DFT results

crystal & symmetry & theory & shear modulus [GPa] & E [GPa] \\
\hline
Cs$_3$VTe$_4$ & Pnma, no. 62 & r2SCAN+rVV10 & 5 & 14 \\
Li$_{10}$Zn$_{21}$Ga$_6$TeO$_{38}$ & P3, no. 143 & r2SCAN & 42 & 112 \\
NiSn$_6$O$_8$ & Fm$\bar{3}$m, no. 225 & r2SCAN & 58 & 140 \\
NaInTe & Pnma & r2SCAN & 10 & 25 \\
Sc$_3$SnB$_5$ & P$\bar{6}$m2, no. 187 & PBEsol & 121 & 286 \\
SnSe$_2$ & P$\bar{1}$, no. 2 & r2SCAN+rVV10 & 18 & 46 \\
Cs9AsTe3 & Pm-3m & r2SCAN+rVV10 & 5 & 13 \\
Hf4Zr3SbO16 & P1 & r2SCAN & 88 & 227 \\
RbLiNb$_2$O$_4$ & P$\bar{3}$m1, no. 164 & r2SCAN & 98 & 242 \\
Ni3GaSi5 & Imm2 & r2SCAN & 79 & 204 \\
ScAsS & Pnma, no. 62 & r2SCAN & 40 & 97 \\
Sc$_2$Ti$_3$Ge$_3$ & P6$_3$/mcm, no. 193 & r2SCAN & 77 & 189 \\